{"compound": "monoclinic In₃AlN₂Sb₂", "space_group": "Cm, #8", "method": "PBEsol", "density [g/cm³]": 6.196, "mean distance to the nearest neighbour [Å]": 2.234, "lattice constant a [Å]": 13.58, "lattice constant b [Å]": 3.926, "lattice constant c [Å]": 6.785, "β of the conventional cell [°]": 107.7}
{"compound": "monoclinic SrNbP₂O₈", "space_group": "C2/m, #12", "method": "r2SCAN", "density [g/cm³]": 3.765, "mean distance to the nearest neighbour [Å]": 1.655, "lattice constant a [Å]": 8.222, "lattice constant b [Å]": 5.319, "lattice constant c [Å]": 7.488, "β of the conventional cell [°]": 93.66}
{"compound": "Zr3N4", "space_group": "Fd-3m", "method": "r2SCAN", "density [g/cm³]": 5.740, "mean distance to the nearest neighbour [Å]": 2.136, "lattice constant a [Å]": 9.138, "mean distance from the Zr site to its first shell of neighbours [Å]": 2.187, "expt.": "Zr3N4 (phase not stated): density = 5.9 g/cm³"}
{"compound": "hexagonal Ru₂Ag", "space_group": "P-6m2, #187", "method": "r2SCAN", "density [g/cm³]": 11.61, "mean distance to the nearest neighbour [Å]": 2.655, "lattice constant a [Å]": 2.726, "lattice constant c [Å]": 13.78, "mean distance from the Ag site to its 12 nearest neighbours [Å]": 2.807}
{"compound": "orthorhombic TaMo₂N", "space_group": "Cmmm, #65", "method": "r2SCAN", "density [g/cm³]": 11.60, "mean distance to the nearest neighbour [Å]": 2.109, "lattice constant a [Å]": 4.444, "lattice constant b [Å]": 8.251, "lattice constant c [Å]": 3.022, "mean distance from the Mo site to its 2 nearest neighbours [Å]": 2.072}
{"compound": "tetragonal Mg₅SSe₄", "space_group": "I4/mmm, #139", "method": "r2SCAN", "density [g/cm³]": 3.912, "mean distance to the nearest neighbour [Å]": 2.665, "lattice constant a [Å]": 3.835, "lattice constant c [Å]": 27.09, "mean distance from the Mg site to its 6 nearest neighbours [Å]": 2.711}
{"compound": "orthorhombic Ga₅P₄Sb", "space_group": "Imm2, #44", "method": "r2SCAN", "density [g/cm³]": 4.537, "mean distance to the nearest neighbour [Å]": 2.385, "lattice constant a [Å]": 3.949, "lattice constant b [Å]": 19.76, "lattice constant c [Å]": 5.575, "mean distance from the Ga site to its 4 nearest neighbours [Å]": 2.421}
{"compound": "Cd5MgS4Te2", "space_group": "P3m1", "method": "r2SCAN", "density [g/cm³]": 4.797, "mean distance to the nearest neighbour [Å]": 2.589, "lattice constant a [Å]": 4.300, "lattice constant c [Å]": 20.97, "mean distance from the Mg site to its 4 nearest neighbours [Å]": 2.528}
{"compound": "tetragonal PbZn₂HgS₄", "space_group": "I-42m, #121", "method": "r2SCAN", "density [g/cm³]": 5.663, "mean distance to the nearest neighbour [Å]": 2.447, "lattice constant a [Å]": 5.693, "lattice constant c [Å]": 12.06, "mean distance from Hg to its 4 nearest neighbours [Å]": 2.574, "mean distance from Zn to its 4 nearest neighbours [Å]": 2.366}
{"compound": "monoclinic CaICl", "space_group": "C2/m, #12", "method": "r2SCAN+D3(BJ)", "density [g/cm³]": 3.267, "mean distance to the nearest neighbour [Å]": 2.862, "lattice constant a [Å]": 27.01, "lattice constant b [Å]": 4.301, "lattice constant c [Å]": 7.322, "β of the conventional cell [°]": 104.6}
{"compound": "monoclinic MgHgZnSe₃", "space_group": "Cm, #8", "method": "r2SCAN", "density [g/cm³]": 5.608, "mean distance to the nearest neighbour [Å]": 2.509, "lattice constant a [Å]": 13.88, "lattice constant b [Å]": 4.182, "lattice constant c [Å]": 5.944, "β of the conventional cell [°]": 115.2}
{"compound": "Mn2Pt3Cu", "space_group": "P4/mmm", "method": "PBEsol", "density [g/cm³]": 15.39, "mean distance to the nearest neighbour [Å]": 2.647, "lattice constant a [Å]": 2.748, "lattice constant c [Å]": 10.84, "mean distance from the Pt site to its 12 nearest neighbours [Å]": 2.685}